First-principles data

Crystal & Space group & Case & Theory & Remark & Surface energy per unit area [J/m²] \\
\hline
CaNRhSi & P4/nmm & (100) facet, 7.7 Å film & hybrid DFT (HSE06) & doubtful: it includes the strain energy of another functional's geometry & 1.4 \\
IrNiScTi & F$\bar{4}$3m & (110) facet, 8.8 Å film & MACE-MPA-0 (machine-learned potential) & - & 1.4 \\